Simulation summary

According to DFT-LDA, monoclinic (P21/c) ZrO2 with Al on 6.25% of the cation sites and F on 3.12% of the anion sites (stress-free, one quasi-random Zr30Al2O62F2 cell) (remark: not checked against measurements) has a mean high-frequency relative permittivity of 5.12.
According to DFT-LDA, polar orthorhombic (Pca21) Hf0.5Zr0.5O2 with Y on 18.8% of the cation sites and compensating vacancies on 4.69% of the O sites (stress-free, one quasi-random Hf13Zr13Y6O61 cell) (remark: not checked against measurements; the polar phase is strongly distorted; a more distorted form of the stress-free polar phase is lower) has a mean high-frequency relative permittivity of 5.07.
At the r2SCAN meta-GGA level, tetragonal P42/nmc Hf0.5Zr0.5O2 with Sr substituting 6.25% of the cation sites and charge-compensating vacancies on 3.12% of the O sites (lattice-matched to the polar phase's (111) plane under +2% biaxial strain, own minimum-energy orientation, cation disorder from a single Hf15Zr15Sr2O62 SQS) (remark: not checked against measurements; the tetragonal cell is distorted, and is tetragonal only on average) shows a mean high-frequency relative permittivity of 4.77.
According to r2SCAN meta-GGA, monoclinic (P21/c) HfO2 with Nb on 3.12% of the cation sites and N on 1.56% of the anion sites (stress-free, one quasi-random Hf31NbO63N cell) (remark: not checked against measurements) has a mean high-frequency relative permittivity of 4.65.